With r²SCAN+rVV10, we obtain for Al<sub>2</sub>Si<sub>3</sub>C<sub>4</sub>O in No. 36 a modulus of rigidity of 148 GPa and a Young's modulus of 357 GPa.